DFT results

Task: estimate the DFT-PBEsol result for SrPbH6 [R-3].
Answer: K_0 28 GPa

Task: estimate the DFT-PBEsol result for Hf3MoC4 [I4/mmm].
Answer: K_0 274 GPa

Task: estimate the PET-OMat-S (machine-learned potential) result for CdHf4Mg3Ni6 [Pm, no. 6].
Answer: K_0 108 GPa

Q: What does BEEF-vdW give for CrRu [Pm-3m]?
A: The K_0 is 213 GPa.

Task: estimate the DFT-PBEsol result for Au2Pt3Ti [Cmmm, no. 65].
Answer: K_0 229 GPa

Q: What does MACE-MPA-0 (machine-learned potential) give for N2NbY [P3m1, no. 156] (P3m1 order with 12% unlike pairs)?
A: The K_0 is 230 GPa.

Task: estimate the DFT (r2SCAN) result for Mn3PdPt2 [P3m1, no. 156] (remark: not the ground state).
Answer: K_0 132 GPa

Q: What does hybrid DFT (HSE06) give for Mo6SnGa [P4/mmm]?
A: The K_0 is 239 GPa.